Calculated properties

Within HSE06, Ti2NiZn5 (I4/mmm) is found to have a formation enthalpy of -0.16 eV per atom.
Within PET-OMat-S+D3(BJ) (machine-learned potential), S6Se4Sn3Ti2 (P3m1, trigonal) is found to have a formation enthalpy of -0.76 eV per atom.
In experiments on GeMg2O4 (olivine, Pnma), the bulk modulus is 122.6 GPa (298 K). Within MACE-MPA-0+D3(BJ) (machine-learned potential), GeMg2O4 (C2/m, monoclinic) is found to have a bulk modulus B_0 of 142 GPa.
MoSi4Ta2Ti (Pmm2, orthorhombic) (+1% [010] uniaxial strain) was studied in r2SCAN, where its electronic density of states near the Fermi level (within about 0.2 eV) equals 0.399 states/eV per atom, its energy relative to the unstrained structure equals 1.055 meV/atom and its uniaxial normal stress (compression negative) equals 1.958 GPa.
Au5Pd (C2/m, monoclinic) was studied in PET-OMat-S (machine-learned potential), where its cell volume per atom equals 17.5 A^3/atom.
Within PBEsol+DMFT, AgCr4S8Zn (F-43m, cubic) is found to have a long-time d-shell moment in the paramagnet (maximum over sites) of 3.073 μB and a maximum instantaneous local moment of a d shell of 3.305 μB.
Al2MgO4 spinel (-1.5% [111] uniaxial strain) was studied in r2SCAN, where its median of the optical transition energies equals 13.99 eV, its energy relative to the unstrained structure equals 2.589 meV/atom and its uniaxial normal stress (compression negative) equals -5.632 GPa.
Within PBEsol, MgHgZnTe3 (Imm2) is found to have a formation enthalpy of -0.45 eV per atom.